Simulation summary

Within HISS, the vacancy-Ca pair (VN–CaGa) in GaN (gallium nitride) (net spin 0 μB at charge +2 and 1 μB at charge +1) is found to have a mass-weighted displacement ΔQ between the charge states (+2/+1) of 3.80 amu^½ Å and a largest displacement of an atom between the charge states (+2/+1) of 0.25 Å.
gaseous SnH(NH2)3 (name: triamidohydridotin) was studied in r2SCAN-D4//ωB97X-D3(BJ) (remark: not checked against measurements), where its vertical ionization energy equals 8.50 eV and its adiabatic ionization energy equals 8.26 eV.
A neutral Al vacancy defect (VAl) in tetragonal TiAlN2 in No. 141 (reconstructed, with one Ti atom moved from its own site to a site of Al, removed Al referred to the pure element) was studied in PBEsol on rescaled r2SCAN geometries (remark: not checked against measurements), where its defect formation energy equals 1.53 eV.
the reaction Ir(C2H4)2(acac)(g) + 5/2 H2(g) → Ir(s) + 2 C2H4(g) + 2 CO(g) + 3 CH4(g) (acac: acetylacetonate) was studied in optB88-vdW//rev-vdW-DF2 (remark: this method missed its lab check, putting depositions too far uphill), where its electronic reaction energy equals -0.35 eV, its reaction free energy with each gas at 1 bar (200 °C) equals -3.12 eV, its reaction free energy with each gas at 1 bar (300 °C) equals -3.70 eV and its reaction free energy with each gas at 1 bar (400 °C) equals -4.26 eV.